Computed values

We ran r²SCAN on La2Ru2Ga2B (C2/m, No. 12) and found that its C11 is 80.9 GPa, its C12 is 85.6 GPa, its C13 is 56.8 GPa, its C22 is 168 GPa, its C23 is 67.2 GPa and its C33 is 132 GPa.